{"compound": "Ru(dmpd)2 adsorbed on Ru(10-15)", "system": "dmpd: 2,4-dimethylpentadienyl", "method": "r2SCAN+rVV10//rev-vdW-DF2", "remark": "the same calculation in rev-vdW-DF2 missed its lab check; some starts fell apart, so it may be short-lived", "adsorption energy (negative if bound) [eV]": -5.34, "formation energy (against Ru(s), CH4(g) and H2(g)) [eV]": 10.29}